Simulation summary

PBEsol run on (110)-oriented rock-salt TiC surface, 4.6 Å film finished: E_surf = 4.03 J m⁻²; vs lab value: TiC (Fm-3m): mean surface energy = 1.19 J/m² (polycrystal)
PET-OMat-S (machine-learned potential) run on (10-10)-oriented wurtzite GaP surface in P63mc, 6.7 Å film finished: E_surf = 0.63 J m⁻²; vs lab value: GaP (zinc-blende, F-43m): surface energy = 1.9 J/m² ((110) face)